Simulation summary

CHGNet 0.3.0 (machine-learned potential) gives the magnesium cobalt fluoride MgCo₂F₆ (P-31m) (remark: doubtful: it relaxed to a cell whose proportions differ from the given one's by over 8%) a lowest optical phonon at the zone centre (negative if imaginary) of 75.05 cm⁻¹. r²SCAN gives Li₂HAsS₄ (P1) a mean electron effective mass of 1.02 electron masses. SevenNet-0 (machine-learned potential) predicts that the cesium silver cadmium telluride CsAgCdTe₂ (I-4m2) has an elastic constant C44 of 5.05 GPa and a Poisson's ratio (Hill average) of 0.342. SevenNet-l3i5 (machine-learned potential) gives intermetallic TaCo₅ (P-62m) a shear modulus (Hill average) of 50.20 GPa, a Young's modulus (Hill average) of 138.8 GPa, an elastic constant C11 of 253.2 GPa, an elastic constant C12 of 203.7 GPa, an elastic constant C13 of 127.0 GPa and an elastic constant C33 of 346.0 GPa. GGA-PBEsol predicts that intermetallic Cr₈Al (I4/mmm) has a volume of 11.4 Å³ per atom. OFR2 predicts that the chromium cobalt nickel boride Cr₄CoNiB₄ (Pmmm) (+2% biaxial strain in the (100) plane, other dimensions held) has a density of states within about 0.2 eV of the Fermi level of 0.702 states/eV per atom. HSE predicts that intermetallic HfFePd₆ (P4/mmm) (-2.4% biaxial strain in the (001) plane) has a density of states within about 0.2 eV of the Fermi level of 0.202 states/eV per atom, a spin polarisation near the Fermi level of -1.09 % and a largest spin moment on one atom of 3.896 μB. SevenNet-l3i5 (machine-learned potential) predicts that the barium yttrium oxide Ba₂Y₂O₅ (P2₁/c) (remark: doubtful: the cell's symmetry or starting geometry may have kept it from a lower structure) has a volume of 25.7 Å³ per atom. HSE gives the barium strontium calcium selenide BaSrCa₂Se₈ (P422) (remark: doubtful: two programs disagree under PBEsol) a mean electron effective mass of 0.41 electron masses. GGA-PBEsol predicts that intermetallic Ir₂HgGa (P4₂/mmc) has a formation energy of 0.10 eV per atom. GW (G0W0 from PBE) gives the scandium gallium aluminum nitride ScGaAlN₃ (P3m1) (+3.6% shear strain between [0001] and [11-20]) a calculated smallest direct gap of 3.177 eV. PET-OMat-S (machine-learned potential) gives intermetallic AgCu₃In (P-1) a bulk modulus of 93 GPa.